DFT results

[r²SCAN+rVV10] InAl2BAs4 (R3m), neutral arsenic-on-aluminum antisite defect (As_Al) (site 2 of 2), 32-atom cell, from the pure elements (remark: doubtful): formation energy = 2.59 eV
[GGA-PBEsol] In2Ga4As5Sb (Pm), neutral indium monovacancy (V_In) (next to 4 As), 24-atom cell, from the pure elements (remark: doubtful): formation energy = 2.66 eV
[r²SCAN] Ag2CdI4 (I-42m), neutral Ag vacancy, 35-atom cell, from the pure elements: formation energy = 1.15 eV
[r²SCAN+SOC] Pt2Cu3 (Pm), neutral copper-on-platinum antisite defect (Cu_Pt) (site 1 of 4), 30-atom cell, Cu-rich (remark: doubtful: it includes the strain energy of another functional's geometry): formation energy = -0.17 eV
[r²SCAN] La2PdAgGe2 (P-6m2), neutral palladium monovacancy (V_Pd), 24-atom cell, from the pure elements: formation energy = 1.73 eV
[rev-vdW-DF2] Zr2Ta2WC5 (C2/m), neutral hydrogen interstitial (H_i), 30-atom cell, from the pure elements (remark: doubtful: it includes the strain energy of another functional's geometry): formation energy = 1.64 eV
[GGA-PBEsol] Ca2Pd6Ge3 (P31m), neutral palladium-on-germanium antisite defect (Pd_Ge), 33-atom cell, from the pure elements: formation energy = 1.51 eV
[LDA] MgCd2ZnSe4 (P-42m), neutral magnesium monovacancy (V_Mg), 32-atom cell, from the pure elements (remark: doubtful: it includes the strain energy of another functional's geometry): formation energy = 4.94 eV
[HSE06] Ruddlesden-Popper SrGd2Al2O7, neutral oxygen monovacancy (V_O) (site 2 of 3), 48-atom cell, from the pure elements (remark: doubtful: it includes the strain energy of another functional's geometry): formation energy = 6.29 eV
[HSE06] HfTiGe2O8 (P2), neutral hydrogen interstitial (H_i), 24-atom cell, from the pure elements (remark: doubtful: it includes the strain energy of another functional's geometry): formation energy = 1.39 eV
[r²SCAN] PtCu6Zn (P4/mmm), neutral copper monovacancy (V_Cu) (site 2 of 2), 32-atom cell, from the pure elements: formation energy = 1.06 eV
[r²SCAN] LaRh2Zn3 (P6/mmm), neutral rhodium-on-zinc antisite defect (Rh_Zn), 36-atom cell, from the pure elements: formation energy = 0.32 eV
[GAM] In3Ga3Se5Te (P3m1), neutral In-on-Ga antisite (site 1 of 3), 48-atom cell, from the pure elements (remark: doubtful: it includes the strain energy of another functional's geometry): formation energy = 0.67 eV
[GGA-PBEsol] Zr2Pt3PdSi4 (P-4m2), neutral Si interstitial, 40-atom cell, from the pure elements: formation energy = 2.95 eV
[SevenNet-l3i5 (machine-learned potential)] KNaPb2Br6 (R3), neutral sodium-on-lead antisite defect (Na_Pb) (site 1 of 2), 30-atom cell, from the pure elements: formation energy = -0.96 eV
[GGA-PBEsol] K2WCl4Br2 (I4/m), neutral copper interstitial (Cu_i), 36-atom cell, from the pure elements (remark: doubtful: two programs disagree under PBEsol): formation energy = -0.19 eV
[GGA-PBEsol] MnPt2Se6, neutral selenium monovacancy (V_Se) (next to 1 Mn and 2 Pt) in a sheet, 27-atom cell, from the pure elements: formation energy = 1.75 eV
[r²SCAN+D4] CsNaTlBi (R3m), neutral Na vacancy, 32-atom cell, from the pure elements (remark: doubtful: it includes the strain energy of another functional's geometry): formation energy = 1.22 eV
[MS0] Cd4Zn2Se5Te (Cm), neutral Zn vacancy (next to 2 Se and 2 Te), 36-atom cell, from the pure elements (remark: doubtful: it includes the strain energy of another functional's geometry): formation energy = 3.03 eV
[HSE06] aluminum selenide (Al2Se3) (I4_1md), neutral selenium monovacancy (V_Se) (2-fold site), 30-atom cell, Al-rich (remark: doubtful: it includes the strain energy of another functional's geometry): formation energy = 1.79 eV
[GGA-PBEsol] NiAuIn4 (P4/mmm), neutral indium monovacancy (V_In), 24-atom cell, from the pure elements (remark: doubtful): formation energy = 1.44 eV
[HSE06] Mg2Pt5Cu (I4/mmm), neutral magnesium monovacancy (V_Mg), 32-atom cell, from the pure elements (remark: doubtful: it includes the strain energy of another functional's geometry): formation energy = 3.56 eV
[BEEF-vdW] PbPo (Fm-3m), neutral Pb vacancy, 32-atom cell, Po-rich (remark: doubtful: it includes the strain energy of another functional's geometry): formation energy = 1.37 eV
[GGA-PBEsol] Ca2MgPt7P3 (I-4m2), neutral calcium monovacancy (V_Ca), 26-atom cell, from the pure elements: formation energy = 3.83 eV
[GGA-PBEsol] Sc2Pt3CuSi4 (P-4m2), neutral Sc-on-Pt antisite (5-fold site), 40-atom cell, from the pure elements: formation energy = 2.88 eV
[PET-OMat-S+D3(BJ) (machine-learned potential)] Zn3Al2Sn3N8 (P-4), neutral tin monovacancy (V_Sn) (site 2 of 2), 32-atom cell, from the pure elements: formation energy = 6.76 eV
[HSE06] Y6BiP2Te3 (P-1), neutral yttrium monovacancy (V_Y) (next to 1 Bi, 2 P and 3 Te), 36-atom cell, from the pure elements (remark: doubtful: it includes the strain energy of another functional's geometry): formation energy = 2.62 eV
[BEEF-vdW] Ta2W2VC5 (I4/mmm), neutral oxygen interstitial (O_i), 50-atom cell, from the pure elements (remark: doubtful: it includes the strain energy of another functional's geometry): formation energy = 3.14 eV
[HSE06] Nb5Au2 (I4/mmm), neutral oxygen interstitial (O_i), 35-atom cell, Nb-rich (remark: doubtful: it includes the strain energy of another functional's geometry): formation energy = -3.86 eV
[r²SCAN] CdZn3Sn2O8 (R-3m), neutral zinc monovacancy (V_Zn), 28-atom cell, from the pure elements: formation energy = 6.45 eV
[PET-OMat-S (machine-learned potential)] Sc3Ru2Au (P4/mmm), neutral Sc vacancy (13-fold site), 24-atom cell, from the pure elements: formation energy = 3.43 eV
[HSE06] Ru4IrNiAl6 (P4mm), neutral ruthenium monovacancy (V_Ru) (site 3 of 4), 48-atom cell, from the pure elements (remark: doubtful: it includes the strain energy of another functional's geometry): formation energy = 1.73 eV